Computed values

crystal	space group	system	method	remark	binding energy to the dislocation (positive = attractive) at a Fermi level 0.48 eV above the VBM [eV]	binding energy to the dislocation (positive = attractive) at a Fermi level 2.4 eV above the VBM [eV]
SiC	P6_3mc	Fe_Si at the C-core 90° Shockley partial in the basal plane, 4H polytype, Burgers vector 1/3⟨1-100⟩, line along ⟨11-20⟩, glide plane (0001), core structure: glide set, with the double-period reconstruction, one defect per 12.3 Å of line	DFT (r2SCAN)	this method missed its lab check in Si	1.28	0.77